Calculated properties

LaY4 (No. 87) by PET-OMat-S (machine-learned potential) -> bulk modulus 33 GPa
NaCdInCl6 (No. 149) by PBEsol (remark: doubtful) -> hole mass (harmonic mean over directions) 2.606 m_e